DFT results

r2SCAN run on tetragonal V2Pd9Sb (P4/mmm, #123) finished: elastic stiffness C11 = 243 GPa, elastic stiffness C12 = 138 GPa, elastic stiffness C13 = 138 GPa, elastic stiffness C33 = 236 GPa, elastic stiffness C44 = 84.2 GPa, elastic stiffness C66 = 92.0 GPa